barium scandium hafnium oxide (Ba$_3$Sc$_2$HfO$_9$) (P$\bar{3}$m1, #164), +1% biaxial strain in the (0001) plane by SevenNet-0 (machine-learned potential) => strain energy E$_s$ 1.877 meV atom⁻¹, direction-averaged in-plane stress σ$_{ip}$ (positive for tension) 1.999 GPa
GaIn$_5$N$_2$As$_4$ (Cm, #8), -2% biaxial strain in the (010) plane by r²SCAN => strain energy E$_s$ 7.040 meV atom⁻¹, direction-averaged in-plane stress σ$_{ip}$ (positive for tension) -2.453 GPa
Sc$_6$AsP$_2$Sb$_3$ (C2/m, #12), -1.5% biaxial strain in the (010) plane, other dimensions held by SevenNet-l3i5 (machine-learned potential) => strain energy E$_s$ 5.763 meV atom⁻¹, direction-averaged in-plane stress σ$_{ip}$ (positive for tension) -2.849 GPa
Nb2PtPd3 (Pmm2), +1.5% biaxial strain in the (100) plane by PET-OMAD-S (machine-learned potential) => strain energy E$_s$ 7.310 meV atom⁻¹, direction-averaged in-plane stress σ$_{ip}$ (positive for tension) 5.072 GPa
V$_2$CSb (P6$_3$/mmc, #194), +3% biaxial strain in the (0001) plane by PET-MAD-S 1.6 (machine-learned potential) => strain energy E$_s$ 22.12 meV atom⁻¹, direction-averaged in-plane stress σ$_{ip}$ (positive for tension) 8.531 GPa
ordered Hf$_{0.5}$Zr$_{0.5}$Ag$_4$ (C2/m, #12), +2.4% uniaxial strain along [100] by HSE (remark: doubtful) => strain energy E$_s$ 1.849 meV atom⁻¹
shandite-type In$_2$Ni$_3$Se$_2$, +0.5% uniaxial strain along [1-100] by PET-OMAD-S (machine-learned potential) => strain energy E$_s$ 0.118 meV atom⁻¹, stress along the uniaxial loading direction (positive for tension) 0.449 GPa
strontium mercury phosphide (Sr$_3$Hg$_2$P$_4$) (C2/m, #12), +1% biaxial strain in the (010) plane by GGA-PBEsol => strain energy E$_s$ 1.437 meV atom⁻¹, direction-averaged in-plane stress σ$_{ip}$ (positive for tension) 0.995 GPa
KSbI4 (C2/m), +1.5% biaxial strain in the (100) plane, other dimensions held by MACE-MPA-0+D3(BJ) (machine-learned potential) => strain energy E$_s$ 1.549 meV atom⁻¹, direction-averaged in-plane stress σ$_{ip}$ (positive for tension) 0.348 GPa
SnPb$_4$Se$_2$Te$_3$ (Imm2, #44), +4.5% biaxial strain in the (010) plane, other dimensions held by GFN1-xTB (tight binding) => strain energy E$_s$ 67.71 meV atom⁻¹, direction-averaged in-plane stress σ$_{ip}$ (positive for tension) 6.231 GPa
Ti$_3$HfSi$_2$Ge$_2$ (Pm, #6), +1.5% uniaxial strain along [001], other dimensions held by PET-MAD-S 1.6 (machine-learned potential) => strain energy E$_s$ 2.299 meV atom⁻¹, stress along the uniaxial loading direction (positive for tension) 3.047 GPa
palladium platinum copper oxide (PdPtCu$_2$O$_4$) (P2/m, #10), -3% uniaxial strain along [001], other dimensions held by r²SCAN (remark: doubtful) => strain energy E$_s$ 16.86 meV atom⁻¹
Cd3ZnSSe3 (P3m1), +1.5% uniaxial strain along [1-100], other dimensions held by r²SCAN => strain energy E$_s$ 1.078 meV atom⁻¹, stress along the uniaxial loading direction (positive for tension) 1.103 GPa
B$_4$P$_3$As (I$\bar{4}$2m, #121), -3% uniaxial strain along [001], other dimensions held by GFN1-xTB (tight binding) => strain energy E$_s$ 10.45 meV atom⁻¹, stress along the uniaxial loading direction (positive for tension) -9.272 GPa
Ca-La-Ag compound CaLa$_2$Ag$_6$ (P6/mmm, #191), -2.4% uniaxial strain along [11-20] by PET-OMat-S (machine-learned potential) => strain energy E$_s$ 1.965 meV atom⁻¹, stress along the uniaxial loading direction (positive for tension) -0.999 GPa
hafnium germanide (Hf$_2$Ge) (I4/mcm, #140), +1.6% biaxial strain in the (110) plane by HSE => strain energy E$_s$ 8.287 meV atom⁻¹, direction-averaged in-plane stress σ$_{ip}$ (positive for tension) 4.082 GPa